Simulation summary

Calculations on Zn3Pb3Se5Te [P3m1] with PET-OMAD-S (machine-learned potential) yield an enthalpy of formation of -0.4 eV atom⁻¹. With DFT (PBEsol), we obtain for monoclinic BCuO₂ [C2/m] a V/N of 11 Å³/atom. With optB88-vdW, we obtain for rhombohedral Pb₃Se₅Zn₂ [R3m] a hole eff. mass (directional harmonic avg.) of 0.551 m0. Calculations on cubic MgS₄Zn₃ [P-43m] with DFT-LDA yield a V/N of 19 Å³/atom. Calculations on tetragonal AgPd₅Se [P4/mmm] with HSE06 hybrid DFT yield an enthalpy of formation of -0.3 eV atom⁻¹. Calculations on ZrGa7 [Fm-3m] with PET-MAD-S 1.6 (machine-learned potential) yield a lowest optical-branch frequency at the BZ center (negative for an imaginary mode) of 46.37 cm⁻¹. With DFT (PBEsol), we obtain for tetragonal Al₂ScSn [P4/mmm] (on the lattice of Mg2ScSn) (remark: doubtful) a ⟨vF⟩ of 5.591 10⁵ m/s. With DFT (PBEsol), we obtain for LiIrSe2 [P-3m1] a V/N of 18 Å³/atom. With r2SCAN meta-GGA, we obtain for monoclinic MoPdSe₄ [P2₁/c] (remark: doubtful: the cell and its end members may not have kept one structure) a PdSe₂–MoSe₂ mixing energy (Pbca endmembers as reference) of -1.131 meV per atom. Calculations on tetragonal Co₂GeRuSi₂ [P4mm] with r2SCAN meta-GGA yield a V/N of 12 Å³/atom. Calculations on tetragonal BaFLaS₂ [P4/nmm] (+0.5% biaxial strain in the (100) plane) with revPBE0 yield a calculated Eg (direct) of 2.179 eV, an energy relative to the unstrained structure of 0.407 meV per atom and an average in-plane stress (tensile positive) of 0.485 GPa. With PBEsol+DMFT, we obtain for tetragonal nickel monogermanide [P4/nmm] a calculated electronic band gap of 0.0 eV.